| compound | case | functional | remark | result |
|---|---|---|---|---|
| pristine (111) facet of Ni | ordered monolayer of the alkyne C20H38 (R-C≡CH → RCC* + ½ H2, R = octadecyl) | optB88-vdW on rev-vdW-DF2 geometries | not checked against measurements; a small difference, which magnifies errors | reaction energy per added molecule (on going from 3.85 to 4.81 per nm², negative if favourable) -3.3 eV; reaction energy per added molecule (on going from 4.81 to 5.50 per nm², negative if favourable) -4.2 eV |
| OH-terminated 4H-SiC(0001), one OH per outermost Si atom | ordered monolayer of the silanetriol C11H24O3Si (O-H* + R-Si(OH)3 → O-Si(OH)2R* + H2O, R = undec-10-enyl) | rev-vdW-DF2 | not checked against measurements; on the hexagonally stacked one of this polytype's two terraces; the silanes aren't cross-linked; a small difference, which magnifies errors | reaction energy per added molecule (on going from 3.49 to 4.07 per nm², negative if favourable) -1.2 eV; reaction energy per added molecule (on going from 4.07 to 4.88 per nm², negative if favourable) 1.9 eV |
| bare (0001) surface of α-Al$_{2}$O$_{3}$ | ordered monolayer of the carboxylic acid C7H5F9O2 (R-COOH → RCOO* + H*, R = 1H,1H,2H,2H-perfluorohexyl, H* on a surface anion) | rev-vdW-DF2 | not checked against measurements; a small difference, which magnifies errors; at one density or more, includes a rearrangement of the surface | reaction energy per added molecule (on going from 2.56 to 3.41 per nm², negative if favourable) -3.0 eV |
| clean AlN(10$\bar{1}$0) surface | ordered monolayer of the carboxylic acid C13H10O2 (R-COOH → RCOO* + H*, R = biphenyl-4-yl, H* on a surface anion) | rev-vdW-DF2 | not checked against measurements; a small difference, which magnifies errors | reaction energy per added molecule (on going from 2.59 to 3.24 per nm², negative if favourable) -5.7 eV; reaction energy per added molecule (on going from 3.24 to 4.32 per nm², negative if favourable) -3.1 eV |
| clean NiAl(110) surface | ordered monolayer of the alcohol C12H26O (R-OH → RO* + ½ H2, R = dodecyl) | r2SCAN+rVV10 on rev-vdW-DF2 geometries | not checked against measurements; a small difference, which magnifies errors | reaction energy per added molecule (on going from 3.46 to 4.33 per nm², negative if favourable) -2.3 eV |
| bare hexagonal La2O3(0001) | ordered monolayer of the sulfonic acid C4H10O3S (R-SO3H → RSO3* + H*, R = butyl, H* on a surface anion) | BEEF-vdW on rev-vdW-DF2 geometries | not checked against measurements; a small difference, which magnifies errors; at one density or more, includes a rearrangement of the surface | reaction energy per added molecule (on going from 2.99 to 3.74 per nm², negative if favourable) -2.6 eV; reaction energy per added molecule (on going from 3.74 to 4.99 per nm², negative if favourable) 0.5 eV |
| bare RuO2(110) | ordered monolayer of the sulfonic acid C8H18O3S (R-SO3H → RSO3* + H*, R = octyl, H* on a surface anion) | BEEF-vdW on rev-vdW-DF2 geometries | not checked against measurements; r2SCAN+rVV10's magnetism here may be an artefact; a small difference, which magnifies errors; at one density or more, without spin, though the layer may be magnetic | reaction energy per added molecule (on going from 2.55 to 3.40 per nm², negative if favourable) -1.0 eV |
| bare wurtzite ZnO(10-10) | ordered monolayer of the phosphonic acid C2H7O3P (R-PO(OH)2 → RPO3H* + H*, R = ethyl, H* on a surface anion) | r2SCAN+rVV10 on rev-vdW-DF2 geometries | not checked against measurements; a small difference, which magnifies errors; at one density or more, protons moved, so the layer isn't quite the equation's product | reaction energy per added molecule (on going from 2.39 to 2.98 per nm², negative if favourable) -3.7 eV |
| pristine (0001) facet of Ru | ordered monolayer of the phosphonic acid C6H2F5O3P (R-PO(OH)2 → RPO3H* + ½ H2, R = pentafluorophenyl) | optB88-vdW on rev-vdW-DF2 geometries | not checked against measurements; a small difference, which magnifies errors | reaction energy per added molecule (on going from 2.65 to 3.17 per nm², negative if favourable) -3.9 eV; reaction energy per added molecule (on going from 3.17 to 3.97 per nm², negative if favourable) -3.3 eV |
| bare Ag(111) | ordered monolayer of the phosphonic acid C8H19O3P (R-PO(OH)2 → RPO3* + H2, R = octyl) | optB88-vdW on rev-vdW-DF2 geometries | not checked against measurements; a small difference, which magnifies errors | reaction energy per added molecule (on going from 3.47 to 3.97 per nm², negative if favourable) 0.8 eV; reaction energy per added molecule (on going from 3.97 to 4.63 per nm², negative if favourable) -0.2 eV |
| bare Pt(111) | ordered monolayer of the phosphonic acid C11H25O3P (R-PO(OH)2 → RPO3H* + ½ H2, R = undecyl) | rev-vdW-DF2 | not checked against measurements; a small difference, which magnifies errors | reaction energy per added molecule (on going from 3.75 to 4.28 per nm², negative if favourable) -1.3 eV |
| bare TiN(100) | ordered monolayer of the phosphonic acid C12H24F3O3P (R-PO(OH)2 → RPO3H* + ½ H2, R = 12,12,12-trifluorododecyl) | rev-vdW-DF2 | not checked against measurements; a small difference, which magnifies errors | reaction energy per added molecule (on going from 3.20 to 3.74 per nm², negative if favourable) -3.9 eV; reaction energy per added molecule (on going from 3.74 to 4.48 per nm², negative if favourable) -4.3 eV |